Computed values

compound	space group	method	remark	formation energy [eV per atom]	lab value
monoclinic KSb5S8	Pc, No. 7	BLYP	it relaxed far from the starting structure	-0.41	-
CrB-type NbB	Cmcm	optB86b-vdW	-	-0.81	-
orthorhombic YCu2	Imma, No. 74	B3LYP	-	-0.34	-
monoclinic OsGe2	C2/m, No. 12	r2SCAN0	-	-0.18	-
orthorhombic BaNiF4	Cmc21, No. 36	r2SCAN+D4	-	-3.26	-
2H-GaS	-	PET-MAD (a learned potential that was trained on r2SCAN), at its own relaxed structure and not DFT's	-	-0.78	formation enthalpy = -209.3 kJ/mol (298 K)
tetragonal V5Ge3	I4/mcm, No. 140	r2SCAN+D4	-	-0.44	formation enthalpy = -331.8 kJ/mol (tetragonal, 298 K)
orthorhombic SrGa2S4	Fddd, No. 70	DFT-LDA	-	-1.23	-
orthorhombic CsB3O5	P212121, No. 19	vdW-DF3-opt2	-	-2.56	-
cubic GaP	-	r2SCAN meta-GGA	-	-0.53	formation enthalpy = -102.5 kJ/mol (zincblende, 300 K)
β-pyrochlore CsOs2O6	-	MS2	-	-1.19	-
orthorhombic Ca2Fe2O5	Pnma, No. 62	rVV10	-	-2.28	formation enthalpy = -2124.2 kJ/mol (298 K)